crystal	space group	case	functional	result
CoNiCuGa	F-43m	-	PBEsol	enthalpy of formation -0.1 eV/atom
TaNbFe$_{4}$Ga$_{2}$	R-3m	-	PBE	enthalpy of formation -0.3 eV/atom
TiTaVSi$_{6}$	P2	+2% biaxial strain in the (100) plane	optB86b-vdW	DOS near E$_{F}$ (about ±0.2 eV) 0.320 states/eV per atom
Sc$_{2}$TaVO$_{8}$	I-4	-3% biaxial strain in the (001) plane	r2SCAN	lattice constant a 4.787 angstrom; unit cell dimension c 10.80 angstrom; volumetric mass density 6.037 g/cm³; average nearest-neighbor distance 1.846 angstrom; shortest O–X distance (X in the first shell) 1.716 angstrom; largest O–ligand distance in the first coordination shell 2.231 angstrom